DFT results

With r²SCAN+SOC, we obtain for the point defect Ti_Pd in Pd (substituted fraction x = 1/27) an electronic density of states near the Fermi level (within about 0.4 eV) of 1.397 states/eV per atom.
Calculations on the point defect Al_Si (4-fold site) in Ba2MgAu4Si3 in P-4m2 (substituted fraction x = 1/12) with rev-vdW-DF2 yield an electronic density of states near the Fermi level (within about 0.4 eV) of 0.434 states/eV per atom.
Calculations on the point defect H_i× in VWIr2 in P4/mmm (32-atom supercell) with optB88-vdW yield an electronic density of states near the Fermi level (within about 0.4 eV) of 0.753 states/eV per atom.
Calculations on the point defect V_Ba× (next to 8 Ba, 5 Ga and 2 Ge) in Ba4Ga3Ge in Pmm2 (32-atom supercell) with r²SCAN yield an electronic density of states near the Fermi level (within about 0.4 eV) of 0.769 states/eV per atom.
With HSE06, we obtain for the point defect Ga_Al in MgLa3Al2 in P4/mmm (substituted fraction x = 1/8) an electronic density of states near the Fermi level (within about 0.4 eV) of 0.552 states/eV per atom.
Calculations on the point defect Sn_Ge× (site 2 of 2) in Sn5Ge2Si3 in Imm2 (30-atom supercell) with HISS yield an electronic density of states near the Fermi level (within about 0.4 eV) of 0.033 states/eV per atom.
Calculations on Ti5TaSb2 in P-4m2 with HSE06 yield an electronic density of states near the Fermi level (within about 0.4 eV) of 1.093 states/eV per atom.
Calculations on MgZnSn in Cmc21 with LDA (remark: doubtful) yield an electronic density of states near the Fermi level (within about 0.4 eV) of 0.267 states/eV per atom.
With rVV10, we obtain for Sb3AsTe3 in C2/m an electronic density of states near the Fermi level (within about 0.4 eV) of 0.181 states/eV per atom.
With r²SCAN, we obtain for Pd substituting for Nb in NbIr in P4/mmm (1 in 16) an electronic density of states near the Fermi level (within about 0.4 eV) of 0.733 states/eV per atom.
With GAM, we obtain for the point defect V_Ir× in Zr2IrCo in R-3m (32-atom supercell) an electronic density of states near the Fermi level (within about 0.4 eV) of 0.699 states/eV per atom, a total spin moment per cell of 0.001 μ_B and a largest on-site spin moment of 1.560 μ_B.
Calculations on VIn15 in Fmm2 (mid pair) with LDA yield an electronic density of states near the Fermi level (within about 0.4 eV) of 0.552 states/eV per atom, a spin polarization near EF of 12.79 %, a total spin moment per cell of 5.693 μ_B and a largest on-site spin moment of 2.958 μ_B.